Calculated properties

formula & symmetry & theory & result & measured \\
\hline
BaLaMnNbO$_{6}$ & #1 & r2SCAN+U & Néel temperature 8.2 K; mean-field critical temperature 13 K; paramagnetic Curie temperature θ$_{p}$ -38 K; magnon bandwidth W 2.6 meV; maximum magnon velocity v$_{max}$ 1.9 km/s; smallest spin wave velocity 0.62 km/s & - \\
Sr3Fe2TeO9 & P-3c1 & r²SCAN & Néel temperature 514 K; mean-field critical temperature 946 K; paramagnetic Curie temperature θ$_{p}$ -1010 K; magnon bandwidth W 103 meV; maximum magnon velocity v$_{max}$ 35 km/s; smallest spin wave velocity 26 km/s & - \\
AlCrSe$_{3}$ & #11 & r2SCAN+rVV10 & Néel temperature 69 K; mean-field critical temperature 164 K; paramagnetic Curie temperature θ$_{p}$ 128 K; magnon bandwidth W 47 meV; maximum magnon velocity v$_{max}$ 4.6 km/s & - \\
NiVF6 & P-1 & r2SCAN+U & Néel temperature 19 K; mean-field critical temperature 41 K; paramagnetic Curie temperature θ$_{p}$ -23 K; magnon bandwidth W 23 meV; maximum magnon velocity v$_{max}$ 5.5 km/s; smallest spin wave velocity 0.37 km/s & - \\
Rb2MnBr4 & I4/mmm & r2SCAN+U+rVV10 & Néel temperature 42 K; mean-field critical temperature 106 K; paramagnetic Curie temperature θ$_{p}$ -122 K; magnon bandwidth W 11 meV; maximum magnon velocity v$_{max}$ 6.3 km/s & - \\
GaZrMoO6 & P42nm & r2SCAN+U & Néel temperature 14 K; mean-field critical temperature 24 K; paramagnetic Curie temperature θ$_{p}$ -28 K; magnon bandwidth W 15 meV; maximum magnon velocity v$_{max}$ 9.3 km/s; smallest spin wave velocity 3.8 km/s & - \\
SrCoCl$_{4}$ & #88 & r2SCAN+U+rVV10 & Néel temperature 6.8 K; mean-field critical temperature 8.6 K; paramagnetic Curie temperature θ$_{p}$ -9.0 K; magnon bandwidth W 1.5 meV; maximum magnon velocity v$_{max}$ 1.0 km/s; smallest spin wave velocity 0.82 km/s & - \\
Sr$_{2}$BiMnS$_{5}$ & #36 & r²SCAN & Néel temperature 81 K; mean-field critical temperature 206 K; paramagnetic Curie temperature θ$_{p}$ -52 K; magnon bandwidth W 34 meV; maximum magnon velocity v$_{max}$ 13 km/s & - \\
Na$_{3}$Cr$_{2}$TiS$_{6}$ & #12 & r²SCAN & Néel temperature 53 K; mean-field critical temperature 102 K; paramagnetic Curie temperature θ$_{p}$ 55 K; magnon bandwidth W 39 meV & - \\
MnSO$_{4}$·H$_{2}$O & #15 & r2SCAN+U & Néel temperature 15 K; mean-field critical temperature 23 K; paramagnetic Curie temperature θ$_{p}$ -25 K; magnon bandwidth W 2.5 meV; maximum magnon velocity v$_{max}$ 1.2 km/s; smallest spin wave velocity 0.77 km/s & Néel temperature 16 K (magnetic susceptibility), Curie-Weiss temperature -26 K (powder, magnetic susceptibility) \\
Y8Co5 & P21/c & r²SCAN & Néel temperature 268 K; mean-field critical temperature 949 K; paramagnetic Curie temperature θ$_{p}$ 674 K; magnon bandwidth W 681 meV; maximum magnon velocity v$_{max}$ 28 km/s; smallest spin wave velocity 17 km/s & - \\
BaSrNiWO6 & F-43m & r2SCAN+U & Néel temperature 36 K; mean-field critical temperature 49 K; paramagnetic Curie temperature θ$_{p}$ -53 K; magnon bandwidth W 13 meV; maximum magnon velocity v$_{max}$ 9.2 km/s & - \\